DFT results

RuTi (space group Pm-3m), Ge migration by the vacancy mechanism, on Ti's site, paired with a vacancy of Ti
functional: optB86b-vdW on r²SCAN geometries
remark: not checked against measurements; an upper bound; activation energies built on it missed their lab check
migration energy for three-dimensional diffusion: 2.65 eV
highest saddle-point energy for solute jumps, relative to the most stable solute–vacancy pair: 1.82 eV

cubic Mo3Al (space group Pm-3n), vacancy-mediated migration of Cd, on Mo's site, paired with a vacancy of Mo
functional: optB86b-vdW on r²SCAN geometries
remark: not checked against measurements; an upper bound; activation energies built on it missed their lab check
activation energy for migration in the [010] direction: 3.83 eV
upper bound on the migration barrier for three-dimensional diffusion: 4.28 eV
highest saddle-point energy for solute jumps, relative to the most stable solute–vacancy pair: 2.49 eV